First-principles data

DFT-r2SCAN predicts that CdSe (cadmium selenide) in P6<sub>3</sub>mc (wurtzite-type, stretched along [0001] with transverse and shear stresses relaxed to zero) has a shortest Cd-Se distance (among the unstrained crystal's neighbours, at the highest stress) of 2.68 Å and a longest Cd-Se distance (among the unstrained crystal's neighbours, at the highest stress) of 2.98 Å.